Calculated properties

Within rev-vdW-DF2, an ordered monolayer of the thiol C6H6S (R-SH → RS* + H*, R = phenyl, H* on a surface anion) on bare rutile SnO2(110) (3.11 molecules/nm², 2 per cell) (remark: sensitive to the slab's thickness) is found to have a number of adsorbate–surface bonds averaged over the molecules of 1 per molecule and an average adsorbate–substrate bond length d(S–Sn) of 2.53 Å. Within rev-vdW-DF2, an ordered monolayer of the phosphonic acid C6H7O3P (R-PO(OH)2 → RPO3* + H2, R = phenyl) on bare Al(111) (3.63 molecules per nm², 1 per cell) is found to have a number of adsorbate–surface bonds averaged over the molecules of 3 per molecule and an average adsorbate–substrate bond length d(O–Al) of 1.86 Å. Within rev-vdW-DF2, an ordered monolayer of the phosphonic acid C6H7O3P (R-PO(OH)2 → RPO3* + H2, R = phenyl) on (111) face of bare nickel (3.85 molecules/nm², 2 per cell) is found to have a number of adsorbate–surface bonds averaged over the molecules of 4 per molecule and an average adsorbate–substrate bond length d(O–Ni) of 1.99 Å. Within rev-vdW-DF2, an ordered monolayer of the phosphonic acid C7H9O3P (R-PO(OH)2 → RPO3H* + H*, R = benzyl, H* on a surface anion) on Al2O3(0001) (α phase, clean surface) (2.56 molecules/nm², 1 per cell) (remark: protons moved, so the layer isn't quite the equation's product; includes a rearrangement of the surface) is found to have a number of adsorbate–surface bonds averaged over the molecules of 3 per molecule and an average adsorbate–substrate bond length d(O–Al) of 1.82 Å. Within rev-vdW-DF2, an ordered monolayer of the carboxylic acid C8H8O2 (R-COOH → RCOO* + H*, R = benzyl, H* on a surface anion) on clean Cu2O(111) surface (4.84 molecules/nm², 3 per cell) (remark: a non-stoichiometric surface may be more stable; not every molecule is bonded to the surface; protons moved, so the layer isn't quite the equation's product; includes a rearrangement of the surface) is found to have a number of adsorbate–surface bonds averaged over the molecules of 0.67 per molecule and an average adsorbate–substrate bond length d(O–Cu) of 1.87 Å. Within rev-vdW-DF2, an ordered monolayer of the carboxylic acid C8H8O2 (R-COOH → RCOO* + H*, R = benzyl, H* on a surface anion) on TiO2 (anatase, (101) surface, no adsorbates) (3.45 molecules/nm², 2 per cell) is found to have a number of adsorbate–surface bonds averaged over the molecules of 1.5 per molecule and an average adsorbate–substrate bond length d(O–Ti) of 2.04 Å. An ordered monolayer of the alkene C8H3F5 (Si-H* + R-CH=CH2 → Si-CH2CH2R*, R = pentafluorophenyl) on Si(111), with one H on each top Si atom (2.61 molecules per nm², 1 per cell) was studied in rev-vdW-DF2, where its number of adsorbate–surface bonds averaged over the molecules equals 1 per molecule and its C_ads–Si_surf bond distance equals 1.91 Å. An ordered monolayer of the carboxylic acid C8H8O2 (R-COOH → RCOO* + H*, R = benzyl, H* on a surface anion) on uncoated wurtzite-phase ZnO (10-10) (2.98 molecules/nm², 1 per cell) was studied in rev-vdW-DF2, where its number of adsorbate–surface bonds averaged over the molecules equals 2 per molecule and its average adsorbate–substrate bond length d(O–Zn) equals 2.01 Å. An ordered monolayer of the aminosilane C11H19NSi (O-H* + R-SiMe2(NMe2) → O-SiMe2R* + HNMe2, R = benzyl) on 4H-SiC(0001), with one OH on each top Si atom (2.04 molecules per nm², 1 per cell) was studied in rev-vdW-DF2 (remark: on the hexagonally stacked one of this polytype's two terraces), where its number of adsorbate–surface bonds averaged over the molecules equals 1 per molecule and its Si_ads–O_surf bond distance equals 1.68 Å. An ordered monolayer of the carboxylic acid C7H6O2 (R-COOH → RCOO* + H*, R = phenyl, H* on a surface anion) on bare β-Ga2O3(010) (2.91 molecules per nm², 2 per cell) was studied in rev-vdW-DF2, where its number of adsorbate–surface bonds averaged over the molecules equals 2 per molecule and its average adsorbate–substrate bond length d(O–Ga) equals 2.03 Å. An ordered monolayer of the alkyne C8H6 (R-C≡CH → RCC* + ½ H2, R = phenyl) on bare Pt(111) (4.28 molecules per nm², 2 per cell) was studied in rev-vdW-DF2, where its number of adsorbate–surface bonds averaged over the molecules equals 4 per molecule and its average adsorbate–substrate bond length d(C–Pt) equals 2.06 Å. Within rev-vdW-DF2, an ordered monolayer of the phosphonic acid C6H2F5O3P (R-PO(OH)2 → RPO3H* + ½ H2, R = pentafluorophenyl) on bare NiAl(110) (2.89 molecules per nm², 1 per cell) is found to have a number of adsorbate–surface bonds averaged over the molecules of 2 per molecule and an average adsorbate–substrate bond length d(O–Al) of 1.90 Å. Within rev-vdW-DF2, an ordered monolayer of the carboxylic acid C8H8O2 (R-COOH → RCOO* + ½ H2, R = benzyl) on (111) face of bare copper (4.55 molecules/nm², 2 per cell) is found to have a number of adsorbate–surface bonds averaged over the molecules of 2 per molecule and an average adsorbate–substrate bond length d(O–Cu) of 2.00 Å. Within rev-vdW-DF2, an ordered monolayer of the carboxylic acid C7HF5O2 (R-COOH → RCOO* + ½ H2, R = pentafluorophenyl) on clean RuAl(110) surface (3.19 molecules/nm², 2 per cell) (remark: r2SCAN+rVV10's magnetism here may be an artefact) is found to have a number of adsorbate–surface bonds averaged over the molecules of 2 per molecule, an O_ads–Al_surf bond distance of 1.90 Å and an average adsorbate–substrate bond length d(O–Ru) of 2.11 Å. Within rev-vdW-DF2, an ordered monolayer of the carboxylic acid C13H10O2 (R-COOH → RCOO* + ½ H2, R = biphenyl-4-yl) on bare Ta(110) (5.21 molecules per nm², 2 per cell) (remark: a carboxylate has bent over, and binds through its carbon too) is found to have a number of adsorbate–surface bonds averaged over the molecules of 7.5 per molecule, an average adsorbate–substrate bond length d(O–Ta) of 2.25 Å and an average adsorbate–substrate bond length d(C–Ta) of 2.44 Å. An ordered monolayer of the amine C6H7N (R-NH2 → RNH2*, R = phenyl) on (111) face of bare palladium (3.81 molecules/nm², 2 per cell) was studied in rev-vdW-DF2 (remark: r2SCAN+rVV10's magnetism here may be an artefact), where its number of adsorbate–surface bonds averaged over the molecules equals 1 per molecule and its average adsorbate–substrate bond length d(N–Pd) equals 2.21 Å.